| Crystal | Space group | Method | Remark | E_form [eV atom⁻¹] |
|---|---|---|---|---|
| monoclinic intermetallic Zn7Sn3 | C2/m | PBEsol | - | 0.11 |
| Na2Ga2Se3Te | C2 | HSE06 | - | -0.91 |
| Zn2SnS4 | I-42m | PET-OMat-S (machine-learned potential) | - | -0.60 |
| orthorhombic calcium copper oxide (CaCu2O3) | Cmmm | r2SCAN+rVV10 | doubtful: it includes the strain energy of another functional's geometry | -1.60 |
| cubic intermetallic Ta3Ir | Pm-3n | PBEsol | - | -0.48 |
| tetragonal K2MoOBr5 | I4mm | HSE06 | - | -1.45 |
| monoclinic AuAlSSe | Pm | LDA | doubtful: it includes the strain energy of another functional's geometry | -0.37 |
| tetragonal lanthanum nickel phosphide (LaNi2P2) | I4/mmm | r2SCAN | doubtful: it relaxed to a cell whose proportions differ from the given one's by over 8% | -1.07 |
| monoclinic Ag4Cd2Si2SeS7 | Pm | r2SCAN | - | -0.57 |
| monoclinic Y2H2Se3S | Pm | r2SCAN+D3(BJ) | - | -1.43 |
| CaNiCu | Imma | PET-OMat-S (machine-learned potential) | - | -0.17 |
| Pt7In | Fm-3m | r2SCAN | - | -0.22 |
| normal spinel magnesium indium oxide | - | LDA | - | -2.08 |
| Cu3TaS3Te | R3m | PET-OMat-S (machine-learned potential) | - | -0.55 |
| rhombohedral indium gallium aluminum phosphide (InGa5AlP7) | R3m | r2SCAN | - | -0.52 |
| Cd3SeTe2 | Pmm2 | PET-MAD-S 1.6 (machine-learned potential) | - | -0.63 |
| In2ScAlO6 | R-3 | PBEsol | - | -2.40 |
| Ba2LaTaO6 | C2/m | optB88-vdW | - | -3.53 |
| orthorhombic barium silver hafnium selenide (BaAg2HfSe4) | I222 | AM05 | - | -0.98 |
| tetragonal zinc mercury sulfide (ZnHg3S4) | I-42m | r2SCAN | - | -0.41 |
| tetragonal intermetallic MnRh2Sn | I4/mmm | PBEsol | - | -0.41 |
| tetragonal intermetallic Ti2PdAg | P4/mmm | PBEsol | - | -0.26 |
| LiAuMoSe4 | I-4 | LDA | - | -0.27 |
| cubic Ba2LuPO6 | Fm-3m | PBEsol | - | -2.89 |
| MoCu3Zn2 | P4/mmm | PET-OMat-S (machine-learned potential) | - | 0.01 |
| orthorhombic intermetallic AgCoIn2Bi2 | F222 | PBEsol | - | 0.13 |
| tetragonal intermetallic CaZnAl6 | P4/mmm | r2SCAN | - | -0.12 |
| trigonal tungsten germanide (W2Ge) | P-3m1 | PBEsol | - | 0.27 |
| hexagonal intermetallic Ti2RuAgAl2 | P-6m2 | SCAN+rVV10 | - | -0.48 |
| hexagonal Hf4AlB2Te | P-6m2 | r2SCAN | - | -0.61 |
| tetragonal intermetallic Au2Sn | P4/nmm | PBEsol | - | -0.12 |
| rhombohedral Sb4S3SeTe2 | R3m | LDA | doubtful: it includes the strain energy of another functional's geometry | -0.22 |